{"formula": "the aqueous cleavage of the Si-O bond of Si(OSiH3)3-OH (a cluster model of SiO2) by F⁻ with NH4⁺", "case": "3 further explicit waters, etchant at 1 mol/L, its parts already together, associative path", "xc": "ωB97M-V/SMD//B3LYP-D4", "remark": "this method missed its lab check", "zero-point part of the Gibbs energy barrier at 25 °C [kJ/mol]": 4.9, "thermal enthalpy part of the Gibbs energy barrier at 25 °C [kJ/mol]": 0.7, "entropic (-TΔS) part of the Gibbs energy barrier at 25 °C [kJ/mol]": 53.2}
{"formula": "CO2 adsorbed on the clean Al(111) surface", "case": "associative (non-dissociative) adsorption at 0.91 nm⁻²", "xc": "r2SCAN+rVV10", "remark": "at best metastable, as a reacted form is lower in r2SCAN+rVV10", "shortest bond from adsorbate C to surface Al [Å]": 2.06, "shortest bond from adsorbate O to surface Al [Å]": 1.85, "largest change in C-O bond length on adsorption [Å]": 0.141}
{"formula": "clean MgO(100)", "case": "recoil ejection of Mg from the surface, 16.2 eV recoil of an Mg lying 0.04 Å below the topmost atom (5 Mg-O bonds to the surface) at 25° to the outward normal, random open azimuth, 1.41 nm² supercell, 0 K, one trajectory", "xc": "r2SCAN molecular dynamics", "magnetic moment within the Mg's atomic spheres (at 49.93 fs) [μB]": 0.18, "magnetic moment within the Mg's atomic spheres (at 64.07 fs) [μB]": 0.13, "magnetic moment within the Mg's atomic spheres (at 80.22 fs) [μB]": 0.10, "magnetic moment within the Mg's atomic spheres (at 102.54 fs) [μB]": 0.04}
{"formula": "polar orthorhombic (Pca21) Hf0.5Zr0.5O2 with Sc on 3.12% of the cation sites and H on 1.56% of the anion sites", "case": "stress-free, one quasi-random Zr16Hf15ScO63H cell, single domain, axis 1 the long one and 3 along the polarization as counted from fluorite", "xc": "DFT (LDA)", "remark": "not checked against measurements", "piezoelectric constant d33 [pm/V]": -2.8, "piezoelectric constant d31 [pm/V]": -1.0, "piezoelectric constant d32 [pm/V]": -2.4, "piezoelectric constant d15 [pm/V]": -1.7, "piezoelectric constant d24 [pm/V]": 7.9, "piezoelectric constant d33,f of a clamped film (along c) [pm/V]": -3.99}